DFT results

At the PET-OMat-S (machine-learned potential) level, GeSnSTe [Amm2] (remark: doubtful: it includes the strain energy of another functional's geometry) shows a formation energy from the elements of -0.2 eV per atom.